| Formula | Functional | Remark | log10[k∞(200 °C)/s⁻¹] | log10[k∞(300 °C)/s⁻¹] | log10[k∞(400 °C)/s⁻¹] |
|---|---|---|---|---|---|
| gas-phase reaction SeH(vinyl) → SeH2 + C2H2 | transition-state theory on PBE0-D3(BJ) | not checked against measurements | -22.1 | -15.6 | -11.1 |